| formula | space group | case | theory | remark | result |
|---|---|---|---|---|---|
| short-circuited capacitor of orthorhombic Pca2_1 Hf₀.₅Zr₀.₅O₂(001) with HfN(001) electrodes | - | 8 cation planes thick, ordered alloy, rock-salt HfN strained to fit the film, abrupt single-domain model, polarization counted from cubic fluorite, at the interface that the polarization points toward | r2SCAN+rVV10 | not checked against measurements; the film became distorted at an interface | area density of Hf···Hf contacts spanning the film–electrode interface 15.1 per nm²; smallest d(Hf–Hf) between film and electrode 3.21 Å; Hf–Hf distance averaged over contacts spanning the film–electrode interface 3.51 Å |
| gaseous MgCp(OSiMe3)⁻ | - | doublet, anion of: (cyclopentadienyl)(trimethylsiloxo)magnesium | ωB97X-D3(BJ) | - | center-to-ligand d_min(Mg–C) 2.455 Å; longest Mg(center)–C(ligand) distance 2.511 Å; Mg–O distance 1.882 Å; angle between the Mg–Cp centroid vector and the Mg–O bond 125 deg |
| amorphous SiO2 with 4.1 OH per nm² | - | band of the N-C stretch of CH2 bonded to C and N (mixed with the N-C stretch of CH3 bonded to N; 2 modes per cell) at the reacting site after the step O-H* + O-Hf(NEtMe)3* → (O)2Hf(NEtMe)2* + HNEtMe (earlier: Hf(NEtMe)4 binds at O-H and loses NEtMe as HNEtMe), 1.5 nm² cell | DFT (PBEsol) | not checked against measurements; one small patch, and a learned potential made the glass; the product may have lower forms; rough, from few k-points | in-plane IR intensity per cell (x + y) 100 km/mol |
| Si₃Ge in the P-4m2 structure with 1.04% substitution of Si by Bi (3.8×10²⁰ cm⁻³) | - | ordered alloy, periodic array of neutral dopants, site beside 2 Si and 2 Ge, at the undoped r2SCAN lattice, site symmetry mm2, no spin-orbit coupling | LAK on r2SCAN geometries | the same calculation in HSE06 missed its lab check; another form is close in energy, and other methods may prefer it | calculated Δ(EC − EV) of the pristine host with the same density n of jellium-compensated electrons 0.003 eV |
| elementary step Si₃H₈* → SiH₃SiH₂* + SiH₃* on NiSi(111) (Ni/Si termination) precovered with 1.3 N,N'-diisopropylacetamidinate per nm² | - | 1.54 nm² cell, iPr-amd: N,N'-diisopropylacetamidinate | harmonic transition-state theory on optB88-vdW//rev-vdW-DF2 | the same calculation in rev-vdW-DF2 missed its lab check on clean surfaces' barriers; the layer rearranges into a higher form than its reference, and a lower one may exist | log10 of the backward rate constant in site⁻¹ s⁻¹ at 300 °C and unit coverages -6.6; log10 of the reactive sticking coefficient at 300 °C, neglecting site blocking by the layer -5.9 |
| corundum (Al₂O₃) | - | Si–Ca defect pair (Si_Al–Ca_Al), charge -2, C1 symmetry | HSE06 at r2SCAN's lattice | - | interatomic distance d_Si–O from the defect Si, averaged over 2 adjacent O atoms 1.680 Å |
| Li/Ga co-doped rocksalt ZnO with 25% Li and 25% Ga on the cation sites | - | stress-free, one quasi-random Zn24Li12Ga12O48 cell | DFT (PBEsol) | not checked against measurements | unit-cell dimension a 4.209 Å |
| *NH₃ → *NH₂ + *H on PF₃*-precovered Ru(0001), 2.9 PF₃* nm⁻² | - | 1.02 nm² cell | r2SCAN+rVV10//rev-vdW-DF2 | not checked against measurements | reaction energy with each species adsorbed separately -0.08 eV |
| hafnon (HfSiO₄) | - | vacancy–Ti defect pair (V_O–Ti_Hf), charge +1, spin 1/2, about Cs symmetry, nucleus: Hf with 8 O at 2.11 to 2.27 Å, 3.62 Å from the atom with the most spin | DD-PBE0 on HSE06 geometries | - | net unpaired spin inside the atomic Voronoi polyhedron 0.002 electrons |
| an O vacancy with added H and F near the interface of amorphous HfO2 on amorphous InGaZnO4 | - | 0.0 Å into the amorphous HfO2 from interface 1 | HISS | one site in one model; shallow levels aren't counted | stable defect charge from VBM to CBM of amorphous InGaZnO₄ 2 e |
| ZrAl₃ (101) | I4/mmm | D023 structure, 15.6 Å slab, with a stepped cut in a cell of 8.00 × 9.06 Å at 77°, on one of the slab's two faces, for the Al atom 0.96 Å below the outermost atom | r2SCAN meta-GGA | - | q_Bader -0.04 e; d_min(Al-Al) 2.719 Å |
| amorphous In-Ga oxide (In:Ga = 1:2) | - | O atom (bonded to 1 In and 2 Ga; 2.92 Å from the defect) at an O vacancy (charge 0; the missing O was bonded to 1 In and 2 Ga; nearest metals Ga at 1.6 Å, In at 1.7 Å, Ga at 1.9 Å, Ga at 3.0 Å and Ga at 3.4 Å) | HSE06 on r2SCAN geometries | such values missed their lab check; a learned potential made the glass | electric quadrupole coupling constant C_Q of the O-17 nucleus 5.60 MHz |
| aminated monoclinic HfO2(001), with 3.8 bridging NH2 and 3.8 bridging OH per nm² | - | recoil ejection of O from the surface, kick along the outward normal to the O atom, which has 2 O-Hf bonds to the surface and lies 1.25 Å below the highest atom, 1.06 nm² cell at 0 K | r2SCAN meta-GGA | not checked against measurements | unrelaxed removal energy of neutral O (all atoms fixed) 9.65 eV |
| 2×1-reconstructed Si(100) with each dimer atom terminated by one H | - | reaction Si-H* + Fe(iPr-amd)2 → Si-Fe(iPr-amd)* + HiPr-amd (ligand exchange on a hydrogen-ended surface; iPr-amd = N,N'-diisopropylacetamidinato), 1.18 nm² cell | RPBE//r2SCAN+rVV10 | not checked against measurements | E_ads of the unreacted molecule (negative = bound) 1.09 eV; energy of reaction between isolated reactants and isolated products 0.94 eV; energy of reaction from isolated reactants to isolated products, at the best site identified 0.47 eV; E_rxn with the gaseous product still adsorbed, relative to the separated reactants 1.83 eV; ΔE_des of the gaseous product -0.89 eV |
| interstitial H in a-InGaZnO₄ at a reduced density of 5.24 g/cm³ | - | 168-atom sample no. 2 | HSE06 (relaxed in HSE06) + transition-state theory with r2SCAN prefactors | a learned potential made the glass; the activation energy is too high, to judge by measurements | log₁₀(D / cm² s⁻¹) in charge state +1 at 100 °C -14.7; log₁₀(D / cm² s⁻¹) in charge state +1 at 200 °C -12.1; log₁₀(D / cm² s⁻¹) in charge state +1 at 300 °C -10.5; log₁₀(D / cm² s⁻¹) in charge state +1 at 400 °C -9.3 |
| monoclinic (P21/c) Hf0.75Zr0.25O2 with Sc on 6.25% of the cation sites and compensating vacancies on 1.56% of the O sites | - | stress-free, one quasi-random Hf23Zr7Sc2O63 cell | r2SCAN+rVV10 | not checked against measurements | energy referenced to the polar Pca21 structure -41.9 meV per formula unit |
| bare (110)-oriented molybdenum surface | - | C atom (bonded to 2 H, O and C; one of 4 alike) of intact adsorbed Hf(OEt)4, coverage 0.65 per nm² | RPBE ΔSCF on r2SCAN+rVV10 geometries | not checked against measurements | core-level C 1s binding-energy shift (relative to C bonded to 2 H, O and C in gaseous Hf(OEt)4, after adding the adsorbate-free surface's work function) -1.21 eV |
| RhAl | Pm-3m | Ag diffusion via vacancies, on Al's site, paired with a vacancy of Al | optB86b-vdW on r2SCAN geometries | not checked against measurements | solute–vacancy binding energy (positive = attractive) -0.13 eV |
| aluminum-doped HfO₂, antipolar orthorhombic phase (Pbca), 12.5% of cation sites doped, 3.12% of oxygen sites vacant as compensation | - | clamped to the polar phase's (111) plane at -2% biaxial strain, in its own lowest orientation, one quasi-random Hf28Al4O62 cell | DFT-LDA | not checked against measurements | shortest cell edge in the pseudocubic setting 4.892 Å; middle pseudocubic lattice parameter 4.941 Å; maximum pseudocubic lattice parameter 5.117 Å |
| amorphous Si3N4 with 4.3 NH2 and 4.3 NH per nm² | - | etch step (*N)3Si(OH) + H2O(g) → (*N)2Si(OH)2 + *NH (H2O breaking the Si-N back bond), at the Si that starts bonded to O at 1.65, N at 1.74, N at 1.75 and N at 1.77 Å, whose 1.77 Å bond breaks, 1.16 nm² cell | r2SCAN+rVV10 | not checked against measurements; one patch of a glass that a learned potential made; one site of one small amorphous model; the surface is metastable, as it has a lower form | adsorption energy ΔE_ads of the unreacted species (more negative = more strongly bound) -0.66 eV; energy change on forming the product from the separated reactants at the most favourable site identified -0.81 eV |
| bilayer of GaSe-type Ga2SSe (Se-Ga-Ga-S from the bottom) on ZrS2 sliding from AbC AccA to AbC BaaB stacking | - | sites lettered from the bottom, anions in capitals, strained to a common lattice | r2SCAN+rVV10 | not checked against measurements | lattice constant 3.670 Å; ZrS₂ layer biaxial strain -0.18 %; biaxial strain of the GaSe-type Ga2SSe (Se-Ga-Ga-S from the bottom) layer 0.16 %; magnitude of the electrostatic potential step across a lone GaSe-type Ga2SSe layer on this lattice 0.215 V; change in the electrostatic potential discontinuity, top-side minus bottom-side vacuum -66.5 mV; switchable 2D polarization (half the absolute change in out-of-plane dipole moment per unit area) 0.294 pC/m |
| a bilayer of ZrSSe (S-Zr-Se from the bottom) on HfSe2 sliding from AbC AcB to AbC BaC stacking | - | sites lettered from the bottom, anions in capitals, strained to a common lattice | rev-vdW-DF2 | not checked against measurements; sensitive to the choice of valence shells | interlayer binding energy in AbC BaC stacking 18.25 meV/Å^2; sliding energy barrier per unit cell out of AbC BaC stacking 14.20 meV per unit cell; area-normalized sliding barrier from AbC BaC stacking 1.182 meV/Å^2; sliding energy barrier per unit cell out of AbC AcB stacking 10.40 meV per unit cell; maximum restoring shear stress for interlayer sliding away from AbC BaC stacking 261 MPa |
| Nb₂N | P-31m | Ta diffusion via vacancies, on Nb's site, paired with a vacancy of Nb | RPBE on r2SCAN geometries | the same calculation in r2SCAN missed its lab check | Ea for diffusion at constant cv 3.27 eV |
| KTaO3 | Pm-3m | cubic perovskite structure, in shear on (001) along [110], other stresses relaxed | HSE06 on r2SCAN geometries | past the first instability in r2SCAN; on a coarse k-mesh that may miss the band edges | energy gap Eg at the strain of maximum r2SCAN stress 1.01 eV |
| Ge(110), with one H on each top Ge atom | - | etch step Br2(g) → Br (held as an anion, near the surface but with no covalent bond to it) + Br (on the site's own Ge and its neighbour Ge), with the surface's Ge-Ge parted (the first reaction of Br2 near the Ge-Ge back bond of (*Ge)(*GeH)2GeBr), 1.36 nm² cell | RPBE//r2SCAN+rVV10 | r2SCAN+rVV10 missed its lab check on barriers; a lower path may exist; another bond may react more easily | activation energy Ea, referenced to the adsorbed state 0.95 eV; ETS relative to the separated reactants 0.92 eV; energy barrier for the back reaction -0.11 eV; Ea,overall (largest rise from any state to a later one) 1.06 eV |
| a-InGaO (In:Ga = 1:5) | - | Ga atom (with a share of the trapped electrons; neighbours O at 1.89, 1.91 and 1.94 Å; nearest metal Ga at 2.47 Å; 2.8 Å from the defect) at interstitial H (charge -1; as a hydroxyl; nearest metals Ga at 2.6 Å, In at 2.7 Å, Ga at 2.8 Å, Ga at 3.1 Å and Ga at 3.2 Å) | HSE06 on r2SCAN geometries | such values missed their lab check; a learned potential made the glass; metals trap two of the electrons, and in HSE06 such forms are almost never as stable as charge +1; includes a lasting rearrangement of the glass | C_Q(⁷¹Ga) 18.7 MHz; electric-field-gradient (EFG) asymmetry η 0.79 |
| the aqueous cleavage of the Ge-H bond of Ge(GeH3)(SiH3)2-H (a cluster model of SiGe) by OH⁻ | - | 3 further explicit waters, etchant at 1 mol/L, direct path with no adduct | PBE0-D3(BJ)/SMD//B3LYP-D4 | this method missed its lab check | G_rel of the reactant complex (RC) at 25 °C, with the infinitely separated reactants set to zero 32.1 kJ/mol; transition-state Gibbs energy with respect to the separated reactants at 25 °C (Ge-O bond forming, Ge-H bond breaking, hydrogen transfer) 129.1 kJ/mol; product-complex free energy at 25 °C, referenced to the free reactants 31.3 kJ/mol |
| Pt₂Si | I4/mmm | substrate-free layer, 0.66 nm thick, parallel to the (101) plane, 6 atomic layers, both faces Pt-terminated and cut 0.82 Å above the next Si layer, 300 K, current along [1-1-1] | RPBE on rescaled r2SCAN geometries | not checked against measurements | Sharvin conductance per unit width with EF shifted by -0.2 eV 4.06 G₀/nm; Sharvin conductance per unit width with EF shifted by -0.1 eV 4.16 G₀/nm; Sharvin conductance per unit width with EF shifted by +0.1 eV 4.36 G₀/nm; Sharvin conductance per unit width with EF shifted by +0.2 eV 4.84 G₀/nm |
| an O vacancy with added Cl near the interface of amorphous SiO2 on β-Ga2O3(-201) | - | 1.0 Å into the β-Ga2O3 from interface 1 | r2SCAN meta-GGA | one site in one model; one charge is only metastable; the same calculation in HSE06 missed its lab check | ε(+1/0) above the β-Ga₂O₃ valence band maximum 3.20 eV; ε(0/-1) above the β-Ga₂O₃ valence band maximum 3.63 eV |
| rock-salt BaO supercell with 2 of its 16 Ba atoms replaced by Ca | - | one quasi-random cell, stress-free, space group Fmm2, pseudocubic axes a ≤ b ≤ c | DFT (PBEsol) | the same calculation in PBEsol on the r2SCAN+rVV10 structure missed its lab check | optical dielectric constant along the a axis 4.30; ε∞ (E ∥ b) 4.30; c-axis electronic dielectric constant 4.26 |
| TiSi | Pnma | Mo diffusion via vacancies, on Ti's site, paired with a vacancy of Ti, axes b < c < a | optB86b-vdW on r2SCAN geometries | the same calculation in r2SCAN missed its lab check | Ea for diffusion at constant cv 3.49 eV |
| cubic Y₂O₃ | - | Ca incorporated on the Y sublattice, on the Y site with 6 O neighbours at a mean 2.28 Å, net spin 1 μB at charge 0 and 0 μB at charge -1 | HSE06 hybrid DFT | the same atoms are lower as another defect; such energies were too low in their lab check | vertical emission energy for radiative electron capture at charge state 0 3.79 eV |